Computed values

Compound, Space group, System, Theory, Remark, Result
KBOF2, P2_1/c, "S incorporated on the F sublattice, site 4e at 0.09 0.72 0.37, in the growth that favours it most", r2SCAN with HSE06 band edges, -, formation energy at the VBM for charge state +2 -1.82 eV; formation energy at the VBM for charge state +1 -0.36 eV
Bi2ZnZrO6, R3, "Nb incorporated on the Zr sublattice, in the growth that favours it most", r2SCAN with HSE06 band edges, -, formation energy at the VBM for charge state +1 -2.59 eV
BaAg2S2, P-3m1, "Gd incorporated on the Ag sublattice, in the growth that favours it most", r2SCAN with HSE06 band edges, further charges may be stable, formation energy at the VBM for charge state +2 0.12 eV; formation energy at the VBM for charge state +1 2.03 eV
PZT 80/20 (Pb5Zr4TiO15), Cm, "Nb incorporated on the Ti sublattice, in the growth that favours it most", r2SCAN with HSE06 band edges, further charges may be stable, formation energy at the VBM for charge state +1 -2.37 eV
tin(II) oxide (SnO), Pmn2_1, "Gd incorporated on the Sn sublattice, in the growth that favours it most", r2SCAN+rVV10 with HSE06 band edges, further charges may be stable, formation energy at the VBM for charge state +1 1.01 eV; formation energy at the VBM for charge state 0 3.05 eV
BaSn2O3, C2/c, "Sn on Ba's site, in the growth that favours it most", r2SCAN with HSE06 band edges, further charges may be stable, formation energy at the VBM for charge state 0 0.84 eV
ordered Hg0.5Cd0.5O, R-3m, "Ni incorporated on the Cd sublattice, in equilibrium with the phases into which the crystal would decompose", r2SCAN with HSE06 band edges, -, formation energy at the VBM for charge state +2 -0.92 eV; formation energy at the VBM for charge state +1 -0.48 eV; formation energy at the VBM for charge state 0 0.47 eV
ordered ZnTe0.75Se0.25, P-43m, "Al incorporated on the Zn sublattice, in the growth that favours it most", r2SCAN+rVV10 with HSE06 band edges, further charges may be stable, formation energy at the VBM for charge state -1 3.96 eV
bismuthyl iodate (BiO(IO3)), Pca2_1, "Pb incorporated on the Bi sublattice, in equilibrium with the phases into which the crystal would decompose", r2SCAN+rVV10 with HSE06 band edges, further charges may be stable, formation energy at the VBM for charge state +1 -0.30 eV
BaCa2Si3O9, P-1, "Ba on Ca's site, site 2i at 0.27 0.22 0.49, in the growth that favours it most", r2SCAN with HSE06 band edges, -, formation energy at the VBM for charge state 0 0.36 eV
indium orthoniobate (InNbO4), C2/m, "W incorporated on the Nb sublattice, in the growth that favours it most", r2SCAN with HSE06 band edges, further charges may be stable, formation energy at the VBM for charge state +1 -3.28 eV; formation energy at the VBM for charge state 0 0.82 eV
Ge2SiO6, C2/c, "Al incorporated on the Ge sublattice, in the growth that favours it most", r2SCAN with HSE06 band edges, further charges may be stable, formation energy at the VBM for charge state 0 1.59 eV; formation energy at the VBM for charge state -1 3.96 eV
yttrium cyanamide (Y2(CN2)3), C2/m, "Hf incorporated on the Y sublattice, in equilibrium with the phases into which the crystal would decompose", r2SCAN with HSE06 band edges, further charges may be stable, formation energy at the VBM for charge state +1 -0.26 eV
Ba4Sb6O19, I23, "H interstitial defect, in the growth that favours it most", r2SCAN with HSE06 band edges, -, formation energy at the VBM for charge state 0 0.36 eV
ordered Mg0.5Hg0.5Te, I-42d, "Hg interstitial, in the growth that favours it most", r2SCAN+rVV10 with HSE06 band edges, further charges may be stable, formation energy at the VBM for charge state +2 -0.55 eV; formation energy at the VBM for charge state 0 1.33 eV
β-SbO2, C2/c, "C on O's site, site 8f at 0.19 0.45 0.68, in the growth that favours it most", r2SCAN with HSE06 band edges, -, formation energy at the VBM for charge state +3 1.50 eV